We ran GGA-PBE on Sb2B3N5 in R3m (on the lattice of In2B3N5) and found that its electronic density of states near the Fermi level (within about 0.2 eV) is 0.201 states/eV per atom. We ran SevenNet-0 (machine-learned potential) on NbW in R-3m (remark: doubtful: it relaxed to a cell whose proportions differ from the given one's by over 8%) and found that its formation energy per atom is -0.04 eV per atom. We ran LDA on a 2D sheet of GaTe and found that its electron affinity is 3.79 eV. We ran PBEsol+D3 on a 2D sheet of GaSe (remark: without LO-TO splitting) and found that its highest-frequency Γ mode without LO–TO splitting is 319 1/cm. We ran GGA-PBEsol on Na2Sb2TeSe3 in Pm (-2% biaxial strain in the (001) plane) and found that its strain energy per atom is 5.598 meV/atom and its mean in-plane stress (negative in compression) is -1.619 GPa. We ran GGA-PBE on PtNi6 in R-3m (no spin) (remark: doubtful) and found that its electronic density of states near the Fermi level (within about 0.4 eV) is 2.107 states/eV per atom. When ZrPt2SnS8 in P2 is calculated with rev-vdW-DF2, the mean bond length between the Pt site and its 6 nearest neighbours is 2.415 Å. We ran r²SCAN on HfZr2TiO8 in P2 (+2.25% shear strain between [010] and [001]) (remark: doubtful) and found that its m_h* (harmonic average over directions) is 2.927 m0.